1. a single Sn adatom on Co(0001): RPBE (remark: the same calculation in r2SCAN+rVV10 missed its lab check on barriers) hopping barrier along the easiest diffusion direction 0.023 eV
2. ring-C5 adsorbed on Rh(111), ring-C5: a ring of bare carbon atoms: rev-vdW-DF2 (remark: this method missed its lab check) formation energy w.r.t. CH4(g) + H2(g) 10.11 eV
3. Mo (110), bare, reaction MoOCl4 → MoOCl3* + Cl* at a full inhibitor layer of ethanol (bound by EtOH → C2H5O* + ½ H2; 5.9 per nm²), 1.54 nm² of surface per supercell: rev-vdW-DF2//r²SCAN+rVV10 (remark: not checked against measurements; a product has no bond to the surface, and might desorb; the inhibitors move aside, over an unknown barrier) reaction energy from the separated reactants to the adsorbed products -2.71 eV
4. amorphous In-Ga mixed oxide with a molar In-to-Ga ratio of 1:1, O atom (bonded to 3 In and 1 Ga; 3.64 Å from the defect) at interstitial H (charge -1; as H on metal; nearest metals Ga at 1.7 Å, In at 2.0 Å, In at 2.7 Å, Ga at 3.0 Å and In at 3.6 Å): LAK on r²SCAN geometries (remark: such values missed their lab check; a learned potential made the glass; usually not the lowest form at this charge) nuclear quadrupole coupling constant C_Q of ¹⁷O -2.59 MHz
5. a-InGaZnO (In:Ga:Zn = 1:3:6), O atom (bonded to 1 Ga and 3 Zn; 3.78 Å from the defect) at interstitial H (charge +1; as a hydroxyl; nearest metals Zn at 2.4 Å, Ga at 2.4 Å, Ga at 2.5 Å, Ga at 2.5 Å and Zn at 2.6 Å): DFT (r2SCAN) (remark: not checked against measurements; a learned potential made the glass; includes a lasting rearrangement of the glass; without the cell's charged background, about 0.2 eV higher per unit of positive charge; with the core hole its sign may differ) ΔEB(O 1s, initial state) with respect to the pristine-film O average -0.20 eV, initial-state chemical shift of the O 1s XPS binding energy from the same atom's defect-free value 0.23 eV
6. amorphous Ga-Zn mixed oxide with a molar Ga-to-Zn ratio of 5:1, O atom (bonded to 3 Ga; to 2 Ga without the defect; 2.97 Å from the defect) at an O vacancy (charge 0; the missing O was bonded to 3 Ga; nearest metals Ga at 1.4 Å, Ga at 1.5 Å, Ga at 2.1 Å, Ga at 3.2 Å and Ga at 3.3 Å): HSE06 on r²SCAN geometries (remark: such values missed their lab check; a learned potential made the glass) nuclear quadrupole coupling constant C_Q of ¹⁷O 6.36 MHz
7. a-InGaZnO (In:Ga:Zn = 4:1:1), In atom (bonded to 5 O; to 4 O without the defect; 3.90 Å from the defect) at an O vacancy holding one H (charge +1; as H on metal; the missing O was bonded to 4 In; nearest metals In at 2.0 Å, In at 2.1 Å, In at 2.2 Å, In at 2.8 Å and In at 3.7 Å): HSE06 on r²SCAN geometries (remark: such values missed their lab check, which had only other elements; a learned potential made the glass) ¹¹⁵In quadrupole coupling C_Q (eQV_zz/h) -331 MHz
8. gas-phase dissociation SnMe3(Me-amd) → SnMe3 + Me-amd, Me-amd: N,N'-dimethylacetamidinato: B2GP-PLYP-D3(BJ)//ωB97X-D3(BJ) (remark: not checked against measurements) BDE(0 K) 3.29 eV
9. a-InGaZnO (In:Ga:Zn = 4:2:3), Zn atom (bonded to 5 O; 3.16 Å from the defect) at an O vacancy (charge +2; the missing O was bonded to 2 In, 1 Ga and 1 Zn; nearest metals Ga at 2.0 Å, In at 2.1 Å, In at 2.5 Å, Zn at 2.6 Å and Zn at 3.2 Å): HSE06 on r²SCAN geometries (remark: such values missed their lab check; a learned potential made the glass) zinc-67 quadrupolar coupling C_Q -14.7 MHz
10. (0001)-oriented wurtzite Al0.67Sc0.33N between short-circuited titanium-terminated TiN(111) electrodes, 8 cation planes thick, ordered alloy with zigzag chains of the rarer cation, rock-salt TiN strained to fit the film, single domain, with 1/3 N added for each outermost cation at its top interface, polarized toward the top interface, at the interface that the polarization points toward: r²SCAN+rVV10 (remark: not checked against measurements; the electrode is strained by up to 5.6%) number of contacts per unit area between film N and electrode Ti atoms 10.9 per nm², closest N(film)···Ti(electrode) contact 1.95 Å, average N–Ti contact length (N in the film, Ti in the electrode) 1.97 Å, number of contacts per unit area between film Sc and electrode Ti atoms 3.6 per nm², closest Sc(film)···Ti(electrode) contact 3.08 Å, average Sc–Ti contact length (Sc in the film, Ti in the electrode) 3.08 Å
11. rutile-structured TiO2 with 2 gallium substituted for titanium and 1 missing oxygen atom per 8 formula units, most stable candidate in the search, (101) layer of P1 symmetry locked in plane to the IrO2 lattice, rutile prototype axes: DFT-LDA (remark: the same calculation in r2SCAN+rVV10 missed its lab check; for one orientation of the dopants; r2SCAN+rVV10 missed a lab check of how strain shifts anatase's soft mode; undoped rutile TiO2 comes out much too soft) soft-mode frequency ωs in the a direction 61 cm⁻¹, soft-mode frequency (E ∥ b) 61 cm⁻¹, ω_soft (E ∥ c) 141 cm⁻¹, fractional soft-mode contribution to ε_ion along a 0.20, relative weight of the soft mode in the phonon part of the permittivity (E ∥ b) 0.17, fractional soft-mode contribution to ε_ion along c 0.12
12. elementary step Al(N(CH3)3)(ads) → Al(ads) + N(CH3)3(ads) on the mixed Al/Ni-terminated NiAl(110) surface: optB88-vdW//rev-vdW-DF2 (remark: the same calculation in rev-vdW-DF2 missed its lab check) activation energy (Ea) relative to the adsorbed reactant state 0.91 eV
13. hydroxylated monoclinic HfO2(-111), with 2.3 terminal OH and 2.3 bridging OH per nm², C atom (bonded to 3 H and C; one of 2 alike) of intact adsorbed AlMe2(OiPr), coverage 0.76 per nm²: PBEsol ΔSCF on r²SCAN+rVV10 geometries (remark: not checked against measurements) C 1s core-level shift (CLS) referenced to the C atom with 3 H and one C as neighbors in an isolated AlMe2(OiPr) molecule -0.97 eV
14. hydroxylated m-ZrO2(-111) with 4.5 bridging OH/nm², reaction [C4H9S]* + Ru(EtCp)2 → EtCp* + [C4H9S]Ru(EtCp) (Ru(EtCp)2 = bis(ethylcyclopentadienyl)ruthenium) at a full inhibitor layer of butanethiol (bound by BuSH + OH* → C4H9S* + H2O; 3.0 per nm²), at a gas pressure of 10 Pa, in a 1.33 nm² simulation cell: transition-state theory on HSE06-D3(BJ)//r²SCAN+rVV10 (remark: not checked against measurements; no saddle was found; the products lie above the transition state; with estimated vibrations) log10 of the fraction of impinging molecules that react at 250 °C -30.7
15. amorphous InGaZnO4 of low density (5.53 g/cm³), In atom (neighbours O at 2.08, 2.12, 2.15, 2.22 and 2.31 Å; H at 1.91 Å; nearest metal Zn at 3.12 Å; 1.91 Å from the defect) at an O vacancy holding two H (charge +2; as one H on metal and a hydroxyl; the missing O was bonded to 4 In; nearest metals In at 2.3 Å, In at 2.3 Å, In at 2.3 Å, In at 2.6 Å and Ga at 3.6 Å): HSE06 ΔSCF on r²SCAN geometries (remark: not checked against measurements; a learned potential made the glass; without the cell's charged background, about 0.2 eV higher per unit of positive charge) ΔBE(In 3d) relative to the In mean in the defect-free film 0.23 eV
16. gas-phase dissociative ionization e⁻ + SiCpCl2 → SiCl2⁺ + Cp + 2 e⁻: B2GP-PLYP-D3(BJ)//ωB97X-D3(BJ) (remark: not checked against measurements) thermochemical threshold Eth(0 K) 10.87 eV
17. free pair of neutral bromine and krypton atoms, lowest-energy state found, with respect to the isolated atoms: scalar-relativistic LDA (remark: not checked against measurements) interaction energy at a separation of 0.3 Å 8077.2 eV, interaction energy at a separation of 0.35 Å 5455.3 eV, interaction energy at a separation of 0.4 Å 3792.6 eV, interaction energy at a separation of 0.45 Å 2707.7 eV, interaction energy at a separation of 0.5 Å 2003.7 eV, interaction energy at a separation of 0.6 Å 1115.5 eV
18. amorphous In-Ga oxide (In:Ga = 1:5), H atom (neighbours Ga at 1.60 Å (which has 4 O); nearest O at 2.48 and 2.54 Å) at interstitial H (charge -1; as H on metal; nearest metals Ga at 1.6 Å, In at 2.5 Å, Ga at 3.0 Å, Ga at 3.2 Å and Ga at 3.5 Å): LAK on r²SCAN geometries (remark: such values missed their lab check, which had only other elements; a learned potential made the glass; usually not the lowest form at this charge) ²H quadrupole coupling constant C_Q 0.066 MHz, electric field gradient asymmetry parameter 0.25
19. the reaction Ru(PhEt)* + O* → Ru(cyclo[C(CHCH3)CHCHCHCHCH])* + OH* on Ru(10-11), PhEt: ethylbenzene: RPBE//rev-vdW-DF2 (remark: the barrier may be too low, as DFT didn't follow the whole path) ΔE‡ from the separately adsorbed reactants 1.24 eV
20. a-Si3N4 with 4.3 NH2/nm² and 4.3 NH/nm², reaction [CH3O3S]* + Ru(tmm)(CO)3 → [CH3O3S]Ru(tmm)(CO)2* + CO (Ru(tmm)(CO)3 = tricarbonyl(trimethylenemethane)ruthenium) at a full inhibitor layer of methanesulfonic acid (bound by MeSO3H + NH2* → CH3SO3* + NH3; 3.4 per nm²), 1.16 nm² of surface per supercell: HSE06-D3(BJ)//r²SCAN+rVV10 (remark: not checked against measurements; its edge-sharing tetrahedra may be unusually reactive; one patch of a glass that a learned potential made; the slab has a lower form) reaction energy from the separated reactants to the adsorbed products 0.92 eV, overall reaction energy, separated reactants to separated products 1.08 eV
21. COF2/α-cristobalite SiO2(101), single-silanol density 4.9 nm⁻², coverage 0.61 × 10¹⁴ cm⁻², molecular state: rev-vdW-DF2//r²SCAN+rVV10 (remark: the same calculation in r2SCAN+rVV10 missed its lab check; at best metastable, as a reacted form is lower in r2SCAN+rVV10) adsorption energy E_ads (negative = exothermic) -0.36 eV
22. Sr-doped polar orthorhombic Hf0.75Zr0.25O2 (Pca2₁) with Sr on 3.12% of cation sites and charge-compensating vacancies on 1.56% of O sites, zero stress, one Hf23Zr8SrO63 special quasirandom structure (SQS): DFT (PBEsol) (remark: not checked against measurements) cell length a 5.247 Å, cell length b 5.031 Å, c lattice parameter 5.073 Å
23. [Co(H3SiO4)(OH)(H2O)4] species in an aqueous medium, octahedral, quartet, ligand bound by 1 O, protonated at O ×3; ligand, in any protonation state: silicate: B3LYP-D4/C-PCM with no outer waters bond distance d(O–H) for the H with the most positive atomic charge 0.971 Å, vibrational ZPE 412.9 kJ mol⁻¹, CN_Co 6
24. 1T-HfS2, P at an interstitial site: hybrid DFT (HSE06) closest phosphorus–sulfur distance, charge state -1 2.09 Å
25. Σ57 (871)[-111] symmetric tilt grain boundary in bcc W: DFT (r2SCAN) minimum W-W internuclear distance 2.50 Å
26. reaction tmeda* → CH3N(CH3)CH2CHN(CH3)CH3* + H* on Ni/Si-terminated NiSi(010) (axes b < a < c), tmeda: tetramethylethylenediamine: r²SCAN+rVV10//rev-vdW-DF2 (remark: not checked against measurements) reaction energy at infinite separation of the adsorbed species -1.00 eV
27. the reaction CF3CHO* → CF3CO* + H* on Ir(111): r²SCAN+rVV10//rev-vdW-DF2 (remark: the same calculation in rev-vdW-DF2 missed its lab check; the saddle is mainly another motion than the bond's breaking) activation energy (Ea) relative to the adsorbed reactant state 0.22 eV, apparent activation energy relative to the gas-phase reactant -1.28 eV
28. transition state of the gas-phase reaction CoCp(CO) + Si(OH)(CH3)(OSiH3)2 → CoH(OSi(CH3)(OSiH3)2)Cp(CO), triplet path; second reactant: a molecular model of a silanol beside a methyl; surface modeled: a low-k organosilicate: ωB97X-D3(BJ) H···O separation in the bond undergoing cleavage 1.57 Å, order of the breaking hydrogen-oxygen bond from Mayer analysis 0.13, incipient Co–H bond distance 1.47 Å, MBO(Co···H) for the bond being formed 0.66, incipient Co–O bond distance 1.94 Å, MBO(Co···O) for the bond being formed 0.59
29. crystalline InGaZnO4 (R3m) at a substitutional Ca doping level of 3.1×10²¹/cm³ (Zn-site fraction 25%), crystalline, Ga and Zn in distinct layers, ordered neutral dopants, lattice constants fixed at pristine r2SCAN values, SOC neglected: TASK on r²SCAN geometries (remark: not checked against measurements) doping-induced valence band edge shift (aligned at the host cores) -0.263 eV, valence-band-edge spectral weight after doping 79 %, calcium character of the valence band edge 1.8 %, dopant-induced CB edge shift (host-core reference) 0.172 eV, unfolded spectral weight of the conduction band minimum 93 %, CBM weight on Ca 0.6 %
30. gaseous MoHCl3, name: trichlorohydridomolybdenum: PBE0-D3(BJ)//ωB97X-D3(BJ) (remark: the singlet is spin-contaminated, so the true gap is probably about twice this) electronic energy of the singlet state with respect to the triplet state 0.38 eV
31. TaN(001)/a-Al2O3/TaN(001) (+4.8 O/nm²), O atom (bonded to 3 Al at 1.74 to 1.84 Å; 4.3 Å into the amorphous Al2O3 from the electrode's outer plane) in a stack: r²SCAN ΔSCF (remark: atoms' shifts narrowly missed their lab check; one small model of the interface; the stack has a lower, rebuilt form; the shift's zero is unsure by a few tenths of an eV) O 1s BE shift (reference: mean peak position in amorphous Al2O3, 3–5.5 Å from the metal) -0.64 eV
32. Al [Fm-3m], Ti_Al at the 1/2⟨110⟩ edge dislocation, Burgers vector b = 1/2⟨110⟩, ξ = ⟨112⟩, glide on (111), linear defect density of 1 per 9.8 Å: DFT (PBEsol) shortest bond length of Ti at the dislocation core 2.68 Å, Loewdin partial charge of the titanium atom at the dislocation core 0.47 e, distance from the dislocation core center to the most stable site 1.2 Å, percentage excess in Voronoi volume at its preferred site in the pristine core -1.4 %